Computed values

Cu2HfSSe2 in C2/m; MACE-MPA-0 (machine-learned potential); cell volume per atom 20.8 Å³ per atom